potassium calcium cerium telluride (K2CaCeTe4) (P2/m)
functional: r²SCAN+rVV10
mean Bader charge (K): 0.79 e
mean Bader charge (Ca): 1.47 e
mean Bader charge (Ce): 1.73 e
mean Bader charge (Te): -1.20 e

CsAgGeF6 (P312)
functional: r²SCAN
mean Bader charge (Cs): 0.96 e
mean Bader charge (Ag): 0.80 e
mean Bader charge (Ge): 2.79 e
mean Bader charge (F): -0.76 e

Ca2Rh4AuSb3 (P-4m2)
functional: r²SCAN
mean Bader charge (Ca): 1.45 e
mean Bader charge (Rh): -0.68 e
mean Bader charge (Au): -0.56 e
mean Bader charge (Sb): 0.13 e

CsTh2(PO4)3 (C2/c)
functional: r²SCAN
mean Bader charge (Cs): 0.90 e
mean Bader charge (Th): 2.95 e
mean Bader charge (P): 3.87 e
mean Bader charge (O): -1.54 e

CuAg7Zn4 (P-1)
functional: r²SCAN
mean Bader charge (Cu): 0.01 e
mean Bader charge (Ag): -0.14 e
mean Bader charge (Zn): 0.25 e

LuCoGe2 (Cmcm)
functional: r²SCAN
mean Bader charge (Lu): 1.69 e
mean Bader charge (Co): -0.63 e
mean Bader charge (Ge): -0.53 e

manganese neptunium selenide (MnNpSe3) (Cmcm)
functional: r²SCAN
mean Bader charge (Mn): 1.19 e
mean Bader charge (Np): 1.87 e
mean Bader charge (Se): -1.02 e

sodium gold chloride (Na3AuCl6) (P2_1/c)
functional: r²SCAN+rVV10
mean Bader charge (Na): 0.89 e
mean Bader charge (Au): 0.85 e
mean Bader charge (Cl): -0.59 e

SrCaZnSbAs (Cmc21)
functional: r²SCAN+rVV10
mean Bader charge (Sr): 1.42 e
mean Bader charge (Ca): 1.39 e
mean Bader charge (Zn): 0.27 e
mean Bader charge (Sb): -1.53 e
mean Bader charge (As): -1.56 e

Ta2Ru5ZnB2 (P4/mbm)
functional: r²SCAN
mean Bader charge (Ta): 1.48 e
mean Bader charge (Ru): -0.53 e
mean Bader charge (Zn): 0.22 e
mean Bader charge (B): -0.26 e

Mg7Zn3 (P63mc)
functional: r²SCAN
mean Bader charge (Mg): 1.08 e
mean Bader charge (Zn): -2.53 e

SrPd2Sb (Pna21)
functional: r²SCAN
mean Bader charge (Sr): 1.40 e
mean Bader charge (Pd): -0.63 e
mean Bader charge (Sb): -0.14 e